{"compound": "an adatom of Zr on free-standing monolayer 2H-MoS2", "method": "HSE06", "remark": "a further charge may be stable", "most stable charge with Fermi level in mid gap [e]": 1, "highest stable charge [e]": 2, "lowest stable charge [e]": 0.00}
{"compound": "a-TiO2 (4.1 OH/nm²)", "system": "reaction C5H13O3Si* + H2 → C5H14O3Si + H* at a full inhibitor layer of trimethoxy(propyl)silane (bound by Si(nPr)(OMe)3 + H* → SiC5H13O2* + CH4O; 2.0 per nm²), 1.46 nm² cell, gas at 10 Pa", "method": "transition-state theory on optB88-vdW//r2SCAN+rVV10", "remark": "r2SCAN+rVV10 missed its lab check on layers' densities and losses; one patch of a glass that a learned potential made; with estimated vibrations", "Arrhenius activation energy of the reaction from the adsorbed state (250 °C) [eV]": 1.94, "log10 of the rate constant of the reaction from the adsorbed state in s⁻¹ (250 °C)": -7.4, "log10 of the reverse rate constant in s⁻¹ (250 °C)": 12.2, "Arrhenius activation energy of desorption of the gaseous product (250 °C) [eV]": 1.12, "log10 of the rate constant of desorption of the gaseous product in s⁻¹ (250 °C)": 11.0, "log10 of the reaction probability per collision (250 °C)": -22.7}
{"compound": "the gas-phase reaction Te(OtBu)2 + NH3 → Te(NH2)(OtBu) + tBuOH", "method": "transition-state theory on ωB97M-V//PBE0-D3(BJ)", "remark": "not checked against measurements; the barrier from the reactants' complex may be much higher", "log10 of the rate per molecule in s⁻¹ under 100 Pa of the co-reactant (200 °C)": -8.0, "log10 of the rate per molecule in s⁻¹ under 100 Pa of the co-reactant (300 °C)": -6.2, "log10 of the rate per molecule in s⁻¹ under 100 Pa of the co-reactant (400 °C)": -4.9}
{"compound": "HCOO(ads) → HCO(ads) + O(ads) on the Mo(111) surface", "method": "harmonic transition-state theory on r2SCAN+rVV10//rev-vdW-DF2", "remark": "the same calculation in rev-vdW-DF2 missed its lab check on barriers", "log10 of the forward rate constant in s⁻¹ (200 °C)": 4.6, "log10 of the forward rate constant in s⁻¹ (300 °C)": 6.0, "log10 of the forward rate constant in s⁻¹ (400 °C)": 7.0, "log10 of the backward rate constant in s⁻¹ (300 °C, per site at unit coverages)": 2.4}